{"compound": "Zn4Er3Si4", "space_group": "Immm", "method": "r2SCAN", "G [GPa]": 63, "Young's modulus of elasticity [GPa]": 156}
{"compound": "InGeI3", "space_group": "R-3", "method": "r2SCAN+rVV10", "G [GPa]": 4, "Young's modulus of elasticity [GPa]": 12}
{"compound": "Zn2BPN4", "space_group": "I-4", "method": "r2SCAN", "G [GPa]": 153, "Young's modulus of elasticity [GPa]": 381}
{"compound": "NbAg3S4", "space_group": "P-43m", "method": "r2SCAN+rVV10", "G [GPa]": 11, "Young's modulus of elasticity [GPa]": 30}
{"compound": "Ti8CsSb9", "space_group": "P-6m2", "method": "r2SCAN+rVV10", "G [GPa]": 34, "Young's modulus of elasticity [GPa]": 88}
{"compound": "ScPSe", "space_group": "Pnma", "method": "PBEsol", "G [GPa]": 62, "Young's modulus of elasticity [GPa]": 151}
{"compound": "Pd14MnLiS16", "space_group": "C2", "method": "r2SCAN", "G [GPa]": 31, "Young's modulus of elasticity [GPa]": 84}
{"compound": "CsSeS", "space_group": "P-1", "method": "r2SCAN+rVV10", "G [GPa]": 5, "Young's modulus of elasticity [GPa]": 13}
{"compound": "WAsPSe2", "space_group": "P3m1", "method": "r2SCAN+rVV10", "G [GPa]": 26, "Young's modulus of elasticity [GPa]": 65}
{"compound": "W4SbAs2Se8", "space_group": "P-1", "method": "r2SCAN+D4", "G [GPa]": 20, "Young's modulus of elasticity [GPa]": 51}
{"compound": "K6Fe6SnSi17O48", "space_group": "P1", "method": "r2SCAN+U", "G [GPa]": 22, "Young's modulus of elasticity [GPa]": 59}
{"compound": "SnAl7Cu24", "space_group": "I4/mmm", "method": "r2SCAN", "G [GPa]": 42, "Young's modulus of elasticity [GPa]": 116}
{"compound": "Pb12O17", "space_group": "P2/m", "method": "r2SCAN", "G [GPa]": 14, "Young's modulus of elasticity [GPa]": 39}
{"compound": "Al2Ga2Rh2Mn", "space_group": "R-3m", "method": "r2SCAN", "G [GPa]": 61, "Young's modulus of elasticity [GPa]": 162}
{"compound": "Ga2V4C3", "space_group": "P63/mmc", "method": "r2SCAN", "G [GPa]": 134, "Young's modulus of elasticity [GPa]": 331}
{"compound": "VCo2Ge", "space_group": "Fm-3m", "method": "r2SCAN", "G [GPa]": 91, "Young's modulus of elasticity [GPa]": 241}